Calculated properties

Formula, Space group, System, Functional, Remark, Mean electron mass [electron masses]
CaH₄Pt, "Immm, #71", -, DFT-HSE06, -, 0.26
GeI₂La₂, "P3̄m1, #164", "two-dimensional (2D) nanosheet, 2-layer", rVV10, -, 0.25
PbGe2Br6, C2/m, "sheet, 3 layers", DFT-r2SCAN, -, 0.31
BaCrF₈Sr₂, "P1̄, #2", -, r2SCAN+rVV10, doubtful, 8.94
AgN₂Ta, "I4̄2d, #122", -, DFT-r2SCAN, -, 0.42
Ag₂SeSnTe₂, "Cmc2₁, #36", -, HISS+SOC, -, 0.10
H₆LiNa₂Rh, "Fm3̄m, #225", -, DFT-PBEsol, -, 0.68
CaO₃Zr, "Cmcm, #63", -, DFT-PBEsol, -, 0.77
HfS₂Se₂Zr, "Cm, #8", -, rVV10, doubtful, 0.60
BaHfS₃, "Cmcm, #63", -, DFT-PBEsol, -, 0.42
Pb2CdS2Se, P1, -, DFT-r2SCAN, -, 0.26
Ga8Te5Se3, Pm, -, r2SCAN+D3(BJ), doubtful, 0.26